DFT results

According to HSE06 hybrid DFT, Si 2p3/2 core-level photoemission in hexagonal tantalum disilicide has a binding energy relative to the Fermi level of 99.42 eV.
According to r2SCAN meta-GGA, Pd 3d core-level photoemission in B19 TiPd (reference: palladium, in space group 225) has a binding energy relative to the Fermi level of 336.74 eV, a core-level ΔE_b of 1.66 eV, an initial-state contribution to the binding energy shift of 1.19 eV and a screening contribution to ΔE_B of 0.47 eV.
At the r2SCAN meta-GGA level, the N 1s core level of W2N (space group P63/mmc) (reference: TiN, in space group 225) shows a binding energy relative to the Fermi level of 398.05 eV, a core-level ΔE_b of 0.88 eV, an initial-state contribution to the binding energy shift of 0.84 eV and a screening contribution to ΔE_B of 0.04 eV.
According to HSE06 hybrid DFT, Sr 3d5/2 core-level photoemission in cubic perovskite SRO has a binding energy relative to the Fermi level of 132.11 eV.
At the r2SCAN meta-GGA level, In 3d core-level photoemission in Li₂Hg₈In₃ (space group Cmmm, #65) (reference: indium, in space group 139) shows a binding energy relative to the Fermi level of 443.98 eV, a core-level ΔE_b of 0.08 eV, an initial-state contribution to the binding energy shift of 0.07 eV and a screening contribution to ΔE_B of 0.01 eV.
At the r2SCAN meta-GGA level, Mn 2p core-level photoemission in MnRh₄Zn₅ (space group C2/m, #12) (reference: ferromagnetic MnP, in space group 62) shows a binding energy relative to the Fermi level of 638.80 eV, a core-level ΔE_b of 0.10 eV, an initial-state contribution to the binding energy shift of -0.75 eV and a screening contribution to ΔE_B of 0.85 eV.
According to r2SCAN meta-GGA, Y 3d core-level photoemission in Y₂TaPd₉ (space group P4/mmm, #123) (reference: yttrium, in space group 194) has a binding energy relative to the Fermi level of 155.84 eV, a core-level ΔE_b of 0.04 eV, an initial-state contribution to the binding energy shift of -0.69 eV and a screening contribution to ΔE_B of 0.73 eV.
At the r2SCAN meta-GGA level, Sn 3d core-level photoemission in dicopper tin trisulfide (space group Cc, #9) (reference: white tin, in space group 141) shows a binding energy relative to the Fermi level of 486.49 eV, a core-level ΔE_b of 1.59 eV, an initial-state contribution to the binding energy shift of 1.15 eV and a screening contribution to ΔE_B of 0.44 eV.
At the r2SCAN meta-GGA level, Ag 3d core-level photoemission in α′-Ag₃In (reference: silver, in space group 225) shows a binding energy relative to the Fermi level of 368.67 eV, a core-level ΔE_b of 0.37 eV, an initial-state contribution to the binding energy shift of 0.35 eV and a screening contribution to ΔE_B of 0.02 eV.
At the r2SCAN meta-GGA level, Al 2p core-level photoemission in δ-Ni₂Al₃ (reference: aluminium, in space group 225) shows a binding energy relative to the Fermi level of 72.12 eV, a core-level ΔE_b of -0.58 eV, an initial-state contribution to the binding energy shift of -0.94 eV and a screening contribution to ΔE_B of 0.36 eV.
At the r2SCAN meta-GGA level, the V 2p core level of VRh3 (space group Pm-3m) (reference: vanadium, in space group 229) shows a binding energy relative to the Fermi level of 513.50 eV, a core-level ΔE_b of 1.40 eV, an initial-state contribution to the binding energy shift of 1.52 eV and a screening contribution to ΔE_B of -0.12 eV.
According to r2SCAN meta-GGA, As 3d core-level photoemission in Zr₃As₂ (space group Pnma, #62) (reference: arsenic, in space group 166) has a binding energy relative to the Fermi level of 40.70 eV, a core-level ΔE_b of -1.00 eV, an initial-state contribution to the binding energy shift of -1.04 eV and a screening contribution to ΔE_B of 0.05 eV.
At the r2SCAN meta-GGA level, Ca 2p core-level photoemission in Ca₂InN (space group Cmcm, #63) (reference: calcium, in space group 225) shows a binding energy relative to the Fermi level of 344.39 eV, a core-level ΔE_b of -1.81 eV, an initial-state contribution to the binding energy shift of -2.77 eV and a screening contribution to ΔE_B of 0.96 eV.
At the HSE06 hybrid DFT level, Ir 4f7/2 core-level photoemission in alpha-IrSn₄ shows a binding energy relative to the Fermi level of 59.55 eV.
According to r2SCAN meta-GGA, Fe 2p core-level photoemission in ε-iron monosilicide (space group P2₁3, #198) (reference: LaFePO, in space group 129) has a binding energy relative to the Fermi level of 707.00 eV, a core-level ΔE_b of 0.20 eV, an initial-state contribution to the binding energy shift of 0.19 eV and a screening contribution to ΔE_B of 0.02 eV.
According to HSE06 hybrid DFT, Al 2p3/2 core-level photoemission in Ru₂Al₃ (space group I4/mmm, #139) has a binding energy relative to the Fermi level of 72.09 eV.